First-principles data

r²SCAN gives ZnBe2O3 (space group Cmc21) a shear modulus of elasticity of 107 GPa and a Young's modulus (Y) of 271 GPa. r2SCAN+rVV10 predicts that RbTa2AsS2 (space group R-3m) (no spin) has a calculated density of 8.33 g/cm3, a cohesive energy of 5.38 eV/atom and a density of states at the Fermi level of 0.05 per eV per atom. r²SCAN predicts that CsCl-type lithium auride has a formation energy per atom of -0.5 eV/atom. r2SCAN+rVV10 gives ZIS (ZnIn2S4) (space group P21/m) a formation energy per atom of -0.8 eV/atom. r²SCAN predicts that Mg2Ni5CuB (space group I4mm) has a formation energy per atom of -0.2 eV/atom. a learned potential, on slabs that it relaxed and DFT didn't predicts that TlNbF6 (space group R-3) has an average surface energy of the equilibrium crystal shape from slabs relaxed with a machine-learned potential rather than DFT of 0.17 J m-2, a fractional contribution of the dominant facet family to the Wulff surface area, using MLFF-relaxed rather than DFT-relaxed slabs of 50 %, a Wulff shape flatness (MLIP-relaxed slabs, no DFT relaxation) of 1, an equilibrium crystal shape (ECS) elongation from MLFF-relaxed slabs without DFT relaxation of 1.02 and an equilibrium morphology sphericity (slabs optimised by ML potential, not by DFT) of 0.92. r²SCAN predicts that trisodium vanadate (Na3VO4) (space group P-421c) (no spin) has a mean atomic volume of 13 A^3/atom. r²SCAN gives Ta2Sb (space group P4/nmm) a total magnetic moment per atom of 0.0 μB/atom. r²SCAN predicts that ScCuSn (space group P63mc) has a bulk elastic modulus of 93 GPa. HSE06+D3 predicts that HgS2O7 (space group C2/c) has a formation energy per atom of -1.1 eV/atom. r²SCAN gives LuCo2Si2 (space group I4/mmm) a formation energy per atom of -0.8 eV/atom. r2SCAN+rVV10 gives NaNbO(SeO3)2 (space group Cmc21) a mean atomic volume of 14 A^3/atom. r²SCAN predicts that magnesite (magnesium carbonate) (space group R-3c) has a self-trapped hole (STH) binding energy of 0.87 eV and a single-particle level of the hole polaron measured from the VBM of 2.18 eV. r2SCAN+rVV10 gives Y2CAt2 (space group R-3m) a mean atomic volume of 28 A^3/atom. r²SCAN gives KNiAs (space group Pnma) a calculated density of 3.80 g/cm3, a formation energy ΔE_cp relative to the most competing phases of 9 meV/atom, a cohesive energy of 3.23 eV/atom and a density of states at the Fermi level of 0.48 per eV per atom. r²SCAN gives the (10-11) surface of Ni3B12S8 (space group R-3m) (no spin) (remark: may be polar) a specific surface energy of 0.8 J m-2. r²SCAN predicts that CaYSi2 (space group Pmn21) has a calculated density of 3.41 g/cm3, a formation energy ΔE_cp relative to the most competing phases of 31 meV/atom, a cohesive energy of 4.61 eV/atom and a density of states at the Fermi level of 0.44 per eV per atom. optB86b-vdW predicts that CsSb4O6Cl (space group P6/mmm) has a total magnetic moment per atom of 0.0 μB/atom. PBE predicts that B2 LiMg has a formation energy per atom of -0.1 eV/atom. HSE06+D3 predicts that PBr5 (space group Pbcm) has a total magnetic moment per atom of 0.0 μB/atom. r²SCAN predicts that calcium hafnium sulfide (CaHfS3) (space group Pnma) has a formation energy per atom of -2.0 eV/atom. r2SCAN+rVV10 predicts that ZrSnGe (space group P4/nmm) has a calculated density of 7.38 g/cm3, a cohesive energy of 4.94 eV/atom and a density of states at the Fermi level of 0.568 per eV per atom. the learned potential PET-MAD (on structures that it relaxed and DFT didn't) gives sodium tetrathiostannate (Na4SnS4) (space group P-421c) (ion: Na, by: vacancy) an E_m for Na vacancy migration (ML potential) of 0.08 eV and a MLIP migration energy for three-dimensional vacancy-mediated Na diffusion of 0.32 eV. the study of a defect (r2SCAN+rVV10, against HSE06's band edges) predicts that hydrogen at an interstitial site (H_i) in orthorhombic BiSbSe3 (space group Pnma) has a mid-gap defect formation energy in the most favourable chemical-potential limit of 0.94 eV.